1. monoclinic Ge2SiN4(010) surface (space group P2_1/m), 7.6 Å thick film: DFT (PBE) (remark: doubtful: it includes the strain energy of another functional's geometry) surface energy 2.16 J/m2